DFT results

Compound	Symmetry	Case	Theory	Remark	Result
ScClF₂	Cmmm	-	HSE06+D3	-	net magnetic moment 0.00 μB/atom
La8Ta7SiO31F	P1	(010) surface	r²SCAN	-	surface energy 1.04 J/m2
Mn3Pd5CuPb	Pmm2	(001) surface	r²SCAN	on the second side of (001), next to Pd	energy of H2S's fragments side by side in r2SCAN -1.29 eV
Pr₃Ni₃Sb₄ (1 1 0)	I4̄3d	-	r²SCAN	on (110), next to Ni and Pr	energy of CH4's fragments side by side in r2SCAN 0.31 eV